Calculated properties

karrooite (magnesium dititanate) in Cmcm, vanadium on the Mg site, sublattice concentration 1/6 by hybrid DFT (HSE06) (remark: doubtful: the moment doesn't fit the electron count, so bands are partly filled on this k-mesh) -> theoretical largest eigenvalue gap in the neighborhood of the Fermi level 2.582 eV, theoretical gap between the highest occupied and lowest unoccupied levels 0.000 eV, cell spin magnetic moment 2 μB, maximum local spin moment 1.835 μB [expt.: undoped MgTi2O5 (Cmcm): band gap 3.6 eV (298 K)]
CsLaTe2 in P63/mmc by PBE0 -> theoretical largest eigenvalue gap in the neighborhood of the Fermi level 2.972 eV, theoretical gap between the highest occupied and lowest unoccupied levels 2.972 eV
TiHf4SSe9, neutral V_Hf center (site 1 of 4) in a sheet, periodic cell with 30 atoms by HISS (remark: doubtful: the moment doesn't fit the electron count, so bands are partly filled on this k-mesh) -> theoretical largest eigenvalue gap in the neighborhood of the Fermi level 0.830 eV, theoretical gap between the highest occupied and lowest unoccupied levels 0.000 eV, cell spin magnetic moment 1 μB, maximum local spin moment 0.586 μB
Ga3PAs2 in P3m1 by B1WC -> theoretical largest eigenvalue gap in the neighborhood of the Fermi level 1.710 eV, theoretical gap between the highest occupied and lowest unoccupied levels 1.710 eV
triclinic Pb2Mg2Se3Te in P1 by DFT (PBEsol) -> theoretical largest eigenvalue gap in the neighborhood of the Fermi level 0.851 eV, theoretical gap between the highest occupied and lowest unoccupied levels 0.851 eV
calcium titanate-type magnesium aluminate, Te_Al center, sublattice concentration 1/12 by AM05 (remark: doubtful) -> theoretical largest eigenvalue gap in the neighborhood of the Fermi level 1.820 eV
arsenopyrite-type iridium pernitride, Nb_Ir center, x_Nb = 12.5% by r2SCAN+D3(BJ)-ATM+SOC -> theoretical largest eigenvalue gap in the neighborhood of the Fermi level 0.266 eV, theoretical gap between the highest occupied and lowest unoccupied levels 0.266 eV
CdZn2S2Te in Imm2, Cu substituting for Zn, 25% Cu by DD-RSH-CAM (remark: doubtful: differences from other cells or methods may come from unequal k-meshes, smearings or other settings) -> theoretical largest eigenvalue gap in the neighborhood of the Fermi level 1.367 eV
Ga3N2P in Imm2 by BEEF-vdW -> theoretical largest eigenvalue gap in the neighborhood of the Fermi level 0.248 eV, theoretical gap between the highest occupied and lowest unoccupied levels 0.248 eV
monoclinic Mo3WS3Se5 in Cm by HSE06+D3(BJ) -> theoretical largest eigenvalue gap in the neighborhood of the Fermi level 1.414 eV, theoretical gap between the highest occupied and lowest unoccupied levels 1.414 eV
Mg2HgZn2Te5 in Imm2 by DFT (LDA) -> theoretical largest eigenvalue gap in the neighborhood of the Fermi level 0.764 eV, theoretical gap between the highest occupied and lowest unoccupied levels 0.764 eV
monoclinic Sn2Zn2As3Sb in C2, Hg_Zn center, sublattice concentration 1/8 by HISS -> theoretical largest eigenvalue gap in the neighborhood of the Fermi level 0.735 eV, theoretical gap between the highest occupied and lowest unoccupied levels 0.735 eV
Ba2LaRuO6 in P-1, F substituting for O (site 3 of 3), 1 in 24 by hybrid DFT (HSE06) (remark: not the ground state; doubtful) -> theoretical largest eigenvalue gap in the neighborhood of the Fermi level 1.081 eV
Mg2AgInS4 in I-42m, Bi substituting for Mg, 1 in 10 by r2SCANh -> theoretical largest eigenvalue gap in the neighborhood of the Fermi level 2.438 eV, maximum local spin moment 0.030 μB
monoclinic ZnCd2Te3 in Cc, S_Te center (site 2 of 3), sublattice concentration 1/18 by DD-PBE0 -> theoretical largest eigenvalue gap in the neighborhood of the Fermi level 1.576 eV, theoretical gap between the highest occupied and lowest unoccupied levels 1.576 eV
MgCd4S5 in I-4, Te substituting for S (next to 3 Cd and 1 Mg), 20% Te by DFT (PBEsol) -> theoretical largest eigenvalue gap in the neighborhood of the Fermi level 1.205 eV, theoretical gap between the highest occupied and lowest unoccupied levels 1.205 eV